Calculated properties

When the polar Pca2₁ phase of HfO2 with 12.5 cat.% Y and compensating vacancies on 3.12% of O sites ((111) film, in-plane biaxial strain -2%, a single quasi-random Hf28Y4O62 configuration) is calculated with r2SCAN+rVV10, the V/N_cation is 33.24 Å^3, the average polar anion displacement relative to the fluorite structure is 0.238 Å and the σ_in-plane, mean (+ tensile, − compressive) is -6.3 GPa.
We ran r2SCAN+rVV10 on polar orthorhombic (space group No. 29) HfO2 co-substituted with Gd (12.5% of cation sites) and Si (6.25% of cation sites) plus compensating O-site vacancies (3.12% of O sites) (zero stress, single Hf26Gd4Si2O62 SQS, homogeneous polarization switching via Pbcm, O ions crossing the cation planes) (remark: the polar phase is strongly distorted; 4f levels left out) and found that its cell volume per cation at the saddle point is 33.52 Å^3 and its calculated electronic band gap (at the transition state) is 4.1 eV.
We ran r2SCAN+rVV10 on antipolar Pbca-Hf0.75Zr0.25O2 with 12.5% of the host cations replaced by yttrium and 3.12% of the oxygen sites left vacant to compensate (fully relaxed, single Hf21Zr7Y4O62 SQS) and found that its V/N_cation is 33.92 Å^3.
When wurtzite-structure ZnO with 8.33% of its cation sites occupied by Ca ((0001) epitaxial film, biaxial strain of 0%, alloy modelled by one Zn44Ca4O48 SQS, spatially uniform P reversal passing through hexagonal BN-like layers) is calculated with r2SCAN+rVV10, the cell volume per cation at the saddle point is 22.50 Å^3, the c/a ratio in the transition-state geometry is 1.484 and the calculated electronic band gap (at the transition state) is 1.7 eV.
When Ti,C-codoped wurtzite Al0.75Sc0.25N with 8.33% of the cation sites occupied by Ti and 8.33% of the anion sites by C (stress-free, single Al32Sc12Ti4C4N44 special quasirandom structure, lowest-barrier path found without constraints for polarization reversal in 48 formula units) is calculated with r2SCAN+rVV10, the cell volume per cation at the saddle point is 23.04 Å^3, the c/a ratio in the transition-state geometry is 1.501 and the calculated electronic band gap (at the transition state) is 2.6 eV.
When the polar Pca2₁ phase of Hf0.5Zr0.5O2 with 6.25 cat.% Ba and compensating vacancies on 3.12% of O sites ((001) epitaxial film, biaxial strain of 0%, alloy modelled by one Hf15Zr15Ba2O62 SQS, spatially uniform switching by oxygen transit through the metal planes, via Pbcm) is calculated with r2SCAN+rVV10, the cell volume per cation at the saddle point is 33.67 Å^3 and the calculated electronic band gap (at the transition state) is 4.1 eV.